Computed values

Calculations on the gas-phase oxidative addition of HBr to CuCl to form CuHBrCl with ωB97X-D3(BJ) yield a net charge on the Cu atom in reactant 1 by Hirshfeld partitioning of 0.42 e, a bond distance d(Br–H) (reactant 2, reacting bond) of 1.42 Å, a Mayer bond order in reactant 2 of the Br–H bond involved in the reaction of 0.99 and a Br Hirshfeld charge (reactant 2) of -0.10 e.